strained cells' stresses (r2SCAN) predicts that cubic gallium phosphide has a longitudinal elastic constant supplied to AMSET of 165 GPa. r²SCAN predicts that LaZn5 (11-21) (P6/mmm) has a surface energy per unit area of 1.12 J/m². G0W0 from r2SCAN predicts that Cs2PtI4 (P4/mmm) (gap: G0W0) has a calculated minimum direct G0W0 band gap without excitonic effects of 3.41 eV. r²SCAN predicts that Sc2NiGe (P2_1/m) has a bulk elastic modulus of 101 GPa. r2SCAN+rVV10 gives Ruddlesden–Popper Ba3Sn2O7 a modulus of rigidity of 70 GPa and a Young modulus of 178 GPa. Boltzmann equation in r2SCAN+U gives Co2Ge3O8 (Pmn2_1) (temperature: 300) a mean relative phonon linewidth at room temperature (BTE, r2SCAN+U) of 1.44 % and an off-diagonal share of the phonon thermal conductivity at room temperature in an r2SCAN+U BTE calculation of 3.74 %. r²SCAN predicts that GeV2O7 (Pa-3) has a cell volume per atom of 14.6 Å³/atom. r²SCAN gives Nb4AlC3 MAX phase a ρ_ph(300 K) along the best-conducting direction (r2SCAN, SOC-corrected where applicable) of 34.02 μΩ-cm. r²SCAN gives K2CuP (Cmcm) a clamped-ion permittivity ε_∞ computed with the r2SCAN functional of 5.72. r²SCAN predicts that Heusler Cu2MnSn (100) has a surface energy per unit area of 0.92 J/m². r2SCAN+rVV10 predicts that Bi (bismuth) (C2/m) has a net spin moment of 0.00 μB per atom. HSE gives K2SnO2 (P-1) a calculated direct band gap of 2.22 eV. DD-r2SCANH with spin-orbit coupling predicts that Mg2CdZnS4 (I-42m) has a smallest vertical gap relative to the band gap E_g, both from DD-r2SCANH of 0.00 eV. r2SCAN+rVV10 predicts that MoCr2 (211) (Fd-3m) (ISPIN = 1) has a surface energy per unit area of 3.72 J/m². r²SCAN predicts that CaRhSn2 (010) (Cmcm) has a work function Φ of 2.99 eV. a photodiode's simulation (drift-diffusion, with HSE06's gap and AMSET on r2SCAN's bands) gives CsPbI3 (cesium lead iodide) (Pnma) a PD bandwidth of 0.50 GHz, a product of 3 dB bandwidth and QE of 0.50 GHz, a saturation photocurrent density of 38.4 A/cm² and a quantum efficiency at a wavelength of 355 nm of 100 %.